Simulation summary

Calculations on a slab cut parallel to the (100) plane of YbAu2Si2 (slab thickness of about 11 Å) with HSE06 yield a near-Fermi-level density of states (DOS, window half-width ≈ 0.2 eV) of 0.342 states/eV per atom.